Simulation summary

[DFT (PBEsol)] Co13Pt3 (space group P-6m2, no. 187): net magnetic moment μ = 1.43 μ_B/atom
[HSEsol] Sn2O3 (space group P21/c): net magnetic moment μ = 0.00 μ_B/atom
[r2SCAN meta-GGA] Li2MgGeO4 (space group Pc, no. 7): net magnetic moment μ = 0.00 μ_B/atom
[r²SCAN+rVV10] LiGe3SbSe5 (space group R3m, no. 160): net magnetic moment μ = 0.00 μ_B/atom
[r²SCAN+rVV10] ZnAlAsSe (space group R3m, no. 160): net magnetic moment μ = 0.00 μ_B/atom
[r²SCAN+rVV10] CdZn2Se3 (space group Imm2): net magnetic moment μ = 0.00 μ_B/atom
[r2SCAN meta-GGA] Mn3Pd7 (space group C2/m): net magnetic moment μ = 0.00 μ_B/atom
[r2SCAN meta-GGA] CuMgO2 (space group C2/m, no. 12): net magnetic moment μ = 0.00 μ_B/atom
[HSE06+D3] AgPtPS2 (space group Cmc21, no. 36): net magnetic moment μ = 0.00 μ_B/atom
[optB86b-vdW] ScSb3Te6 (space group R-3m): net magnetic moment μ = 0.00 μ_B/atom
[HSE06 hybrid DFT] BaAgBiSe3 (space group Cmcm, no. 63): net magnetic moment μ = 0.00 μ_B/atom
[HSE06 hybrid DFT] α-SnWO4: net magnetic moment μ = 0.00 μ_B/atom
[r²SCAN+U] MnVO4 (space group Imma, no. 74): net magnetic moment μ = 0.00 μ_B/atom
[r²SCANh] Hf3SnO8 (space group P1, no. 1): net magnetic moment μ = 0.00 μ_B/atom
[DFT (PBEsol)] Rb3Ta(O2)4 (space group I-42m, no. 121): net magnetic moment μ = 0.00 μ_B/atom
[r2SCAN meta-GGA] BaLaPb (space group I4/mmm, no. 139): net magnetic moment μ = 0.00 μ_B/atom
[HSE06 hybrid DFT] ZrSn7O16 (space group Immm, no. 71): net magnetic moment μ = 0.00 μ_B/atom
[r2SCAN meta-GGA] Sc8CoCu2 (space group C2/m, no. 12): net magnetic moment μ = 0.07 μ_B/atom
[r2SCAN meta-GGA] Zr5NiSn3 (space group P63/mcm, no. 193): net magnetic moment μ = 0.00 μ_B/atom
[rev-vdW-DF2] Zn3SbBr3 (space group Pm, no. 6): net magnetic moment μ = 0.00 μ_B/atom
[r2SCAN meta-GGA] La4Co2Sn5 (space group C2/m): net magnetic moment μ = 0.00 μ_B/atom
[r²SCANh] Ca2LaTaO6 (space group Pc, no. 7): net magnetic moment μ = 0.00 μ_B/atom
[r2SCAN meta-GGA] Li2MgCdP2 (space group I-42d, no. 122): net magnetic moment μ = 0.00 μ_B/atom
[r2SCAN meta-GGA] TiNb2O6 (space group P42nm, no. 102): net magnetic moment μ = 0.00 μ_B/atom
[DFT (PBEsol)] Y2Ni3Ir (space group R-3m, no. 166): net magnetic moment μ = 0.00 μ_B/atom
[r2SCAN meta-GGA] RbMnO2 (space group P-1, no. 2): net magnetic moment μ = 0.00 μ_B/atom
[r²SCAN+rVV10] MoSeS (space group P-3m1, no. 164): net magnetic moment μ = 0.00 μ_B/atom
[optB86b-vdW] HfTe3 (space group P21/m, no. 11): net magnetic moment μ = 0.00 μ_B/atom
[HSE06 hybrid DFT] Hg2CdS3 (space group Cc, no. 9): net magnetic moment μ = 0.00 μ_B/atom
[r²SCAN+rVV10] Ga3SiCN3 (space group Pm, no. 6): net magnetic moment μ = 0.00 μ_B/atom
[r2SCAN meta-GGA] LaPtI (space group P213, no. 198): net magnetic moment μ = 0.00 μ_B/atom
[r2SCAN meta-GGA] LaIr2Zn4 (space group P42/mnm): net magnetic moment μ = 0.00 μ_B/atom